According to B2GP-PLYP-D3(BJ)//ωB97X-D3(BJ), the gas-phase dissociative electron attachment e⁻ + Hf(OMe)4(PMe3) → Hf(OMe)3(PMe3) + OCH3⁻ (remark: not checked against measurements) has a 0 K thermochemical threshold energy of 3.61 eV.
At the r2SCAN-D4//ωB97X-D3(BJ) level, dissociative ionization of gaseous BCl<sub>2</sub>(NiPr<sub>2</sub>) into BCl(NiPr<sub>2</sub>) + Cl⁺ + 2 e⁻ by electron impact (remark: not checked against measurements) shows a 0 K thermochemical threshold energy of 17.91 eV.
At the r2SCAN-D4//ωB97X-D3(BJ) level, the gas-phase dissociative ionization e⁻ + Ti(NMe2)3 → Ti(NMe2)2 + NMe2⁺ (rearranged) + 2 e⁻ (remark: not checked against measurements) shows a 0 K thermochemical threshold energy of 9.40 eV.
According to B2GP-PLYP-D3(BJ)//ωB97X-D3(BJ), the gas-phase dissociative ionization e⁻ + WHEt5 → WEt5⁺ + H + 2 e⁻ (remark: not checked against measurements) has a 0 K thermochemical threshold energy of 8.00 eV.
According to CCSD(T)//ωB97X-D3(BJ), the gas-phase dissociative ionization e⁻ + Ni(CO)2(NCMe) → Ni(CO)2⁺ + MeCN + 2 e⁻ (NCMe: acetonitrile) (remark: not checked against measurements; a large triples correction) has a 0 K thermochemical threshold energy of 8.98 eV.
At the CCSD(T)//ωB97X-D3(BJ) level, the gas-phase ion-pair formation e⁻ + AlMe2(CH2Ph) → AlMe2⁺ + CH2Ph⁻ + e⁻ (remark: not checked against measurements) shows a 0 K thermochemical threshold energy of 8.36 eV.
According to PBE0-D3(BJ)//ωB97X-D3(BJ), the gas-phase dissociative ionization e⁻ + Sn(NMe2)4 → Sn(NMe2)3 + NMe2⁺ (rearranged) + 2 e⁻ (remark: not checked against measurements) has a 0 K thermochemical threshold energy of 8.05 eV.
At the ωB97M-V//ωB97X-D3(BJ) level, the gas-phase dissociative ionization e⁻ + TiF3(NMe2) → TiF3 + NMe2⁺ (rearranged) + 2 e⁻ (remark: not checked against measurements; unsure, as CCSD(T) disagrees) shows a 0 K thermochemical threshold energy of 8.77 eV.
According to r2SCAN-D4//ωB97X-D3(BJ), the gas-phase dissociative ionization e⁻ + SbMe2Ph → SbMePh + CH3⁺ + 2 e⁻ (remark: not checked against measurements) has a 0 K thermochemical threshold energy of 12.37 eV.
According to r2SCAN-D4//ωB97X-D3(BJ), the gas-phase dissociative ionization e⁻ + MnCp(CO)(CNMe) → MnCp(CO)⁺ + CNMe + 2 e⁻ (CNMe: methyl isocyanide) (remark: not checked against measurements; a ground state's spin is unsure) has a 0 K thermochemical threshold energy of 8.11 eV.
At the PBE0-D3(BJ)//ωB97X-D3(BJ) level, the gas-phase dissociative electron attachment e⁻ + SeMe(OSiMe3) → SeMe + OSiMe3⁻ (remark: not checked against measurements) shows a 0 K thermochemical threshold energy of -0.04 eV.
At the r2SCAN-D4//ωB97X-D3(BJ) level, the gas-phase dissociative electron attachment e⁻ + V(NtBu)Br3 → V(NtBu)Br2 + Br⁻ (remark: not checked against measurements; the double hybrid and the other functionals disagree) shows a 0 K thermochemical threshold energy of -0.11 eV.
According to CCSD(T)//ωB97X-D3(BJ), gas-phase dissociative attachment (e + SnF<sub>4</sub>(PH<sub>3</sub>) → F + SnF<sub>3</sub>(PH<sub>3</sub>)⁻, anion made up of weakly associated fragments) (remark: not checked against measurements) has a 0 K thermochemical threshold energy of 0.78 eV.
According to ωB97M-V//ωB97X-D3(BJ), the EI fragmentation La(NCO)<sub>3</sub> + e⁻ → [NCO]⁺ + La(NCO)<sub>2</sub> + 2e⁻ (gas phase) (remark: not checked against measurements) has a 0 K thermochemical threshold energy of 16.95 eV.
According to ωB97M-V//ωB97X-D3(BJ), the gas-phase dissociative ionization e⁻ + In(NH2)(NHtBu)2 → In(NHtBu)2⁺ + NH2 + 2 e⁻ (remark: not checked against measurements) has a 0 K thermochemical threshold energy of 9.02 eV.
According to PBE0-D3(BJ)//ωB97X-D3(BJ), the gas-phase dissociative ionization e⁻ + Hf(OMe)3(OSiMe3) → Hf(OMe)3⁺ + OSiMe3 + 2 e⁻ (remark: not checked against measurements) has a 0 K thermochemical threshold energy of 11.75 eV.
At the ωB97M-V//ωB97X-D3(BJ) level, the gas-phase dissociative electron attachment e⁻ + VCl3(NEt2) → VCl2(NEt2)⁻ + Cl (remark: not checked against measurements) shows a 0 K thermochemical threshold energy of 1.28 eV.
At the CCSD(T)//ωB97X-D3(BJ) level, the gas-phase dissociative ionization e⁻ + InMe(NHtBu) → In(NHtBu)⁺ + CH3 + 2 e⁻ (remark: not checked against measurements) shows a 0 K thermochemical threshold energy of 7.98 eV.
At the r2SCAN-D4//ωB97X-D3(BJ) level, the gas-phase dissociative ionization e⁻ + HfH(NMe2) → HfH + NMe2⁺ (rearranged) + 2 e⁻ (remark: not checked against measurements; the spin-orbit correction may lower a closed shell slightly too much) shows a 0 K thermochemical threshold energy of 10.00 eV.
According to B2GP-PLYP-D3(BJ)//ωB97X-D3(BJ), the gas-phase dissociative electron attachment e⁻ + Se(OH)(OtBu) → Se(OH) + OtBu⁻ (remark: not checked against measurements) has a 0 K thermochemical threshold energy of 0.71 eV.
At the CCSD(T)//ωB97X-D3(BJ) level, the gas-phase dissociative ionization e⁻ + GaCl2(NMe3) → GaCl(NMe3) + Cl⁺ + 2 e⁻ (remark: not checked against measurements) shows a 0 K thermochemical threshold energy of 15.58 eV.
At the ωB97M-V//ωB97X-D3(BJ) level, the gas-phase ion-pair formation e⁻ + LaH(iPr)2 → La(iPr)2⁺ + H⁻ + e⁻ (remark: not checked against measurements) shows a 0 K thermochemical threshold energy of 6.60 eV.
According to ωB97M-V//ωB97X-D3(BJ), the gas-phase dissociative ionization e⁻ + As(iPr)3 → As(iPr)2 + iPr⁺ + 2 e⁻ (remark: not checked against measurements) has a 0 K thermochemical threshold energy of 9.68 eV.
At the ωB97M-V//ωB97X-D3(BJ) level, the gas-phase dissociative electron attachment e⁻ + NiF(iPr-amd) → Ni(iPr-amd) + F⁻ (iPr-amd: N,N'-diisopropylacetamidinato) (remark: not checked against measurements) shows a 0 K thermochemical threshold energy of 1.69 eV.